Computed values

At the PBEsol level, the band of the symmetric B-H stretch of BH2 bonded to Ge and Si (one mode per cell) at the reacting site after the step BH3(g) → BH2* + H* (at the two atoms of one dimer (bare Si and bare Ge)) on otherwise hydrogen-saturated 2×1 silicon (001) surface (2.4 nm² cell) (remark: not checked against measurements; the product may have lower forms) shows an absolute IR intensity A per cell (E-field perpendicular to the surface) of 12 km/mol. At the PBEsol level, the band of the bend of OH bonded to Si (mixed with the Si-O stretch of OH bonded to Si; one mode per cell) at the reacting site before the step O-H* + HfCl4 → O-HfCl3* + HCl on dehydrated a-SiO2 with 1.4 free OH groups per nm² and strained, exposed Si atoms (1.5 nm² cell) (remark: not checked against measurements; one small patch, and a learned potential made the glass; rough, from few k-points) shows an IR intensity per cell summed over both in-plane directions of 280 km/mol.